Simulation summary

- Cs2Y2PuS6 (C2/m): r²SCAN+rVV10 ΔE to next VB (same spin) 0.25 eV
- Gd3ONTe2 (Pnma): r²SCAN ΔE to next VB (same spin) 0.00 eV
- Ag2MnGeSe4 (Pmn21): r²SCAN+rVV10 ΔE to next VB (same spin) 0.07 eV
- Fe2Ti3Sb(PO4)6 (P1): r²SCAN+U ΔE to next VB (same spin) 0.93 eV, splitting between the highest spin-up and highest spin-down valence states 0.81 eV
- Ca3Gd4O9 (R3): r²SCAN ΔE to next VB (same spin) 0.01 eV
- RaEuBr4 (C2/c): r²SCAN+rVV10 ΔE to next VB (same spin) 0.00 eV
- KNi2(SeO4)2(OH)·H2O (Cm): r²SCAN+U ΔE to next VB (same spin) 0.09 eV
- C9H12ClCuN5O6 (P-1): r²SCAN+rVV10 ΔE to next VB (same spin) 0.05 eV, splitting between the highest spin-up and highest spin-down valence states 0.02 eV
- Li2CeMnS4 (Imma): r²SCAN ΔE to next VB (same spin) 0.00 eV
- CsGdBeTe3 (Cmcm): r²SCAN+rVV10 ΔE to next VB (same spin) 0.02 eV
- cubic perovskite SrTcO3: r²SCAN ΔE to next VB (same spin) 0.00 eV
- Cs4NaNp3O12 (Immm): r²SCAN ΔE to next VB (same spin) 0.66 eV, splitting between the highest spin-up and highest spin-down valence states 0.06 eV
- RbVSbI6 (P312): r²SCAN+U+rVV10 ΔE to next VB (same spin) 0.01 eV
- Rb3Ce2NpS6 (C2/m): r²SCAN+rVV10 ΔE to next VB (same spin) 0.00 eV, splitting between the highest spin-up and highest spin-down valence states 2.18 eV
- LaY3Cr4O12 (Pm): r²SCAN+U ΔE to next VB (same spin) 0.02 eV
- MnGaAlO4 (Cmcm): r²SCAN+U ΔE to next VB (same spin) 0.30 eV
- NaAuPaTe3 (P21/m): r²SCAN+rVV10 ΔE to next VB (same spin) 0.00 eV
- RbFeF4 (rubidium iron tetrafluoride) (P4/mbm): r²SCAN+U ΔE to next VB (same spin) 0.00 eV
- Ra4Cu2Sc2O9 (Fmmm): r²SCAN ΔE to next VB (same spin) 0.01 eV
- Li4FeVTe2O12 (P1): r²SCAN+U ΔE to next VB (same spin) 0.13 eV
- K2Ac2RhO7 (R-3c): r²SCAN ΔE to next VB (same spin) 0.00 eV
- Rb3CuHg2F9 (C2/m): r²SCAN ΔE to next VB (same spin) 0.53 eV
- Rb3FeO3 (C2/m): r²SCAN+U ΔE to next VB (same spin) 0.19 eV
- AgHgPuO5 (C2/c): r²SCAN ΔE to next VB (same spin) 0.00 eV
- Rb3La2NpS6 (C2/m): r²SCAN+rVV10 ΔE to next VB (same spin) 0.00 eV
- Li3TcH7 (P1): r²SCAN ΔE to next VB (same spin) 0.12 eV
- Mn3Fe2Ti(PO4)6 (P1): r²SCAN+U ΔE to next VB (same spin) 0.06 eV, splitting between the highest spin-up and highest spin-down valence states 0.41 eV
- ScP2O7 (P21): r²SCAN ΔE to next VB (same spin) 0.00 eV, splitting between the highest spin-up and highest spin-down valence states 0.44 eV
- C20H32CoN6O12 (P-1): r²SCAN+rVV10 ΔE to next VB (same spin) 0.07 eV, splitting between the highest spin-up and highest spin-down valence states 0.11 eV
- Rb2La2PaS6 (C2/m): r²SCAN+rVV10 ΔE to next VB (same spin) 2.24 eV, splitting between the highest spin-up and highest spin-down valence states 2.29 eV
- SrMgNi(PO4)2 (P-1): r²SCAN+U ΔE to next VB (same spin) 0.05 eV
- NaLiFeCl5 (C2/c): r²SCAN+U+rVV10 ΔE to next VB (same spin) 0.00 eV